Simulation summary

rVV10 gives a neutral S vacancy defect (site 1 of 2) in Pt₅S₂Se₈ (P1, no. 1) (supercell size: 30 atoms) a DOS within ~0.4 eV of E_F of 0.289 states/eV per atom. PBEsol predicts that the TiTaSi₄(010) surface (Amm2, no. 38) (5.3 Å thick layer) has a mean nearest-neighbour distance of 2.485 Å, a vertical distance between the film's topmost and bottommost nuclei of 3.820 Å and a shortest interatomic contact of 2.387 Å. PBEsol predicts that Co2As (Pnma) has a ρ_calc of 9.393 g/cm³, a mean nearest-neighbour distance of 2.296 Å, a unit cell dimension a of 5.372 Å, a length of lattice vector b of 3.651 Å, a lattice parameter c of 6.951 Å and a mean interatomic distance between arsenic and its 9 nearest neighbouring atoms of 2.384 Å. As measured, Co2As (phase not stated) has a density of 8.28 g/cm³. r²SCAN predicts that the (001) surface of Ru2GaBi (P21) (15.2 Å film) (remark: doubtful: it includes the strain energy of another functional's geometry) has an E_surf of 0.81 J/m2. LDA predicts that a nanosheet of diarsenic triselenide (As₂Se₃) (C2/m, no. 12) (4-layer) has a calculated minimum direct band gap of 0.657 eV. In the lab, bulk As2Se3 (phase not stated) shows a smallest direct gap of 2.0 eV (single crystal, 300 K, optical absorption). r²SCAN predicts that a neutral Ti antisite on the W site in TiWN₂ (Pmm2, no. 25) (supercell size: 32 atoms) (remark: doubtful: the moment doesn't fit the electron count, so bands are partly filled on this k-mesh) has a calculated energy gap between occupied and unoccupied states of 0.000 eV. PBEsol predicts that a (0001) film of TaGe2 (about 11 Å thick, with Si for the outermost Ge) has a DOS within ~0.2 eV of E_F of 0.676 states/eV per atom. PBEsol gives Si at the In position (site 1 of 2) in In₂Ga₃As₅ (Cm, no. 8) (substituted fraction x = 1/6) a unit cell dimension a of 7.159 Å, a length of lattice vector b of 4.132 Å, a lattice parameter c of 16.79 Å, a mean dopant–neighbour distance over the 4 closest atoms of 2.392 Å and a relative change in mean atomic volume of -1.272 %. rigid-ion Morse (force field) predicts that the (10-10) surface of h-MgO (P63/mmc) (12.2 Å film) has an E_surf of 1.08 J/m2. Measurements on MgO (Fm-3m) find a mean surface energy of 1 J/m² (298 K, in vacuum). PET-OMat-S (machine-learned potential) gives Ge7C (Cm) an arithmetic mean of the Voigt and Reuss shear moduli of 48.40 GPa and a Young's modulus (Voigt–Reuss–Hill average) of 117.3 GPa. PET-OMAD-S+D3(BJ) (machine-learned potential) predicts that CuPt-ordered GaAlAs2 (R3m) has a mean atomic volume of 22.1 Å³ per atom. PBEsol predicts that SnGe₇Si₄ (P3m1, no. 156) has an arithmetic mean of the Voigt and Reuss shear moduli of 44.62 GPa, a Young's modulus (Voigt–Reuss–Hill average) of 111.1 GPa, a second-order elastic constant C11 of 134.1 GPa, a second-order elastic constant C12 of 44.09 GPa and a second-order elastic constant C13 of 33.48 GPa. PBEsol predicts that the NaCl-type calcium monotelluride(110) surface (4.5 Å thick layer) has an ionization energy of 4.81 eV. r²SCAN gives VHfZrNbO₈ (I4̄, no. 82) a heat of formation of -3.25 eV atom⁻¹. PBE gives TiCo₇Al₆ (P4/mmm, no. 123) a DOS within ~0.4 eV of E_F of 0.536 states/eV per atom, a spin polarization near the Fermi level of 3.93 % and a maximum local spin moment of 0.165 μ_B. PET-MAD-S 1.6 (machine-learned potential) predicts that 2H-SiGe has a bulk modulus B of 80 GPa. PBEsol gives MgCdZn2O4 (Amm2) a ρ_calc of 5.110 g/cm³, a mean nearest-neighbour distance of 1.989 Å, a unit cell dimension a of 3.319 Å, a length of lattice vector b of 7.854 Å, a lattice parameter c of 8.265 Å and a mean interatomic distance between magnesium and its 4 nearest neighbouring atoms of 1.999 Å. PBEsol gives Pb at the Ga position in Y₂ScGaN₄ (R3m, no. 160) (substituted fraction x = 1/4) a substitution energy E_sub of 2.61 eV. PBEsol gives a (101̄0)-oriented slab of Ag₃In (t ≈ 8 Å, outermost In atoms replaced with Sb) a calculated E_g of 0.00 eV. r²SCAN gives the ZrTa₂Si₆(001) surface (C222, no. 21) (6.7 Å thick layer) a work function Φ of 4.08 eV. PBEsol predicts that the B20 manganese silicide(001) surface (4.5 Å thick layer) has a total magnetic moment per atom of 1.06 μB per atom. r²SCAN predicts that Si at the Al position in IrCuAl₂ (Pmmm, no. 47) (25% Si doping, -3% biaxial strain in the (100) plane) has a DOS within ~0.4 eV of E_F of 0.343 states/eV per atom. LDA predicts that a sheet of BN (P-6m2) (1 layer) has an energy of cleavage of 0.16 J/m2. GLLB-SC predicts that WMoSe4 (Pmma) (remark: doubtful) has a m_e* of 0.66 m₀. PBE predicts that the In₂PSb(112̄0) surface (R3m, no. 160) (6.7 Å thick layer) has an E_vac − E_CBM of 4.41 eV. PBE gives the Cd₂Mn₃Te₅(112̄0) surface (R3m, no. 160) (9.0 Å thick layer) (remark: not the ground state) a total magnetic moment per atom of 1.50 μB per atom. EAM (force field) gives the CuPt-type PtAg(101̄0) surface (4.1 Å thick layer) an E_surf of 1.93 J/m2. PBE gives Bi₄O₄TeSe (Cmmm, no. 65) a calculated E_g of 0.15 eV. WC predicts that the tetragonal germanium monoarsenide(100) surface (9.3 Å thick layer) has a work function Φ of 4.86 eV. PBE+D3 gives the (001) surface of K4NaCl5 (I4/m) (12.3 Å film) an E_vac − E_CBM of 1.23 eV. r²SCAN predicts that the Pb₅S₃Se₂(010) surface (Immm, no. 71) (9.2 Å thick layer) has an E_surf of 0.28 J/m2. r²SCAN+SOC gives Nb at the W position (next to 2 Mo and 6 W) in W₃Mo₂ (Fmmm, no. 69) (doped with 8.33% niobium) a DOS within ~0.4 eV of E_F of 0.488 states/eV per atom.